Calculated properties

## Ti$_{2}$Mo$_{3}$(11-20) slab (R-3m), slab thickness = 6.6 Å
DFT-r2SCAN results
work function: 4.66 eV

## ZrNi$_{2}$Ga, (110)-oriented film, thickness t ≈ 8 Å
DFT-r2SCAN results
work function: 3.83 eV